Computed values

Task: estimate the DFT-r2SCAN result for BCu2N (R3m, #160).
Answer: formation energy per atom -0.4 eV atom⁻¹

Q: What does Boltzmann equation in PET-MAD, on a structure that the potential relaxed and DFT didn't give for Y3Mg4In7Sn4N18 (P3) (temperature: 300, grain: 50)?
A: The orientationally averaged lattice thermal conductivity κ_lat with grain-boundary scattering (d = 50 nm, T = 300 K, ML potential, BTE) is 4.78 W m⁻¹ K⁻¹.